We ran PBEsol on r2SCAN+rVV10 geometries on a free-standing (101)-oriented anatase TiO₂ film (I41/amd, 6 cation layers thick) (2×1 cell, bare, doped with 2 Nd for Ti and 1 O vacancy per 39 Å² cell, dopants in the middle layers) (remark: not checked against measurements) and found that its solution energy (taking up hexagonal Nd2O3 and giving off rutile TiO2) is 0.735 eV per Nd and its absolute change on doping in the vacuum-level difference between the two faces is 0.40 eV.
We ran r2SCAN+rVV10 on a freestanding (-111)-oriented monoclinic Hf₀.₅Zr₀.₅O₂ (P21/c) thin film with a thickness of 6 cation layers (Hf and Zr in alternate planes, bare, doped with 2 Nd for Hf and 1 O vacancy per 44 Å² cell, dopants in the outermost cation layer) (remark: not checked against measurements) and found that its Nd incorporation energy from hexagonal Nd₂O₃ with monoclinic HfO₂ formed is -0.469 eV per Nd and its ΔE_vac(doped) − ΔE_vac(undoped) with ΔE_vac taken as dopant-side face minus far face is -1.36 eV.